First-principles data

| Crystal | Symmetry | Case | Theory | Remark | Direct multiphonon capture cross-section at 450 K (hole capture at charge -1) [cm²] | Direct multiphonon capture coefficient at 300 K (hole capture at charge -1) [cm³/s] | Activation energy of the capture cross-section near 300 K (hole capture at charge -1) [eV] |
|---|---|---|---|---|---|---|---|
| diamond cubic elemental silicon | #227 | gold-gallium pair (Au_Si–Ga_Si), spin-polarized, total moment 2 μB at charge state 0 and 1 μB at charge state -1 | HSE06 + one-dimensional multiphonon theory | the spin is unsure; from an extrapolated curve; other routes probably dominate; such values missed their lab check badly, and real capture can be far faster | 2.6e-19 | 4.3e-14 | 0.31 |